DFT results

With PBEsol+DMFT, we obtain for La2MnZnAs2S2 (No. 115) (+1% equibiaxial strain in (100)) a calculated E_gap of 0.0 eV.

With mTASK, we obtain for Cs2NaSbO4 (No. 82) a calculated E_gap of 5.3 eV.

With LDA+U, we obtain for vanadium(IV) oxide (No. 42) a calculated E_gap of 0.0 eV. As measured, VO2 (monoclinic M) has a band gap of 0.7 eV (approximate, insulating low-temperature phase).

With SOGGA, we obtain for Cu2C3S3 (No. 2) (at 3 GPa) a calculated E_gap of 0.0 eV.

Calculations on elemental chlorine (No. 61) with HSE12s yield a calculated E_gap of 4.3 eV.

Calculations on wurtzite zinc monoselenide (No. 186) (uniaxial [11-20] strain of +1.5%) with r2SCANh yield a calculated E_gap of 2.4 eV. In experiments on unstrained ZnSe (wurtzite, P63mc), the band gap is 2.8 eV (0 K, direct).

With HSE, we obtain for Zr2WTe6 (No. 12) a calculated E_gap of 0.0 eV.

Calculations on Au3PSe4 (No. 31) with HSE yield a calculated E_gap of 1.2 eV.

Calculations on AlYAu2 (Fm-3m) with GGA-PBEsol yield a calculated E_gap of 0.0 eV.

With M11, we obtain for CuCd2GaS4 (Pmn21) (on the lattice of CuCd2GaSe4) a calculated E_gap of 6.5 eV.

With evGW0@r2SCAN, we obtain for Pt2Ge2TeSe (P21) (-2% uniaxial strain along [010]) a calculated E_gap of 0.9 eV.

Calculations on InAlPAs (No. 8) with PBEsol+D3 yield a calculated E_gap of 1.2 eV.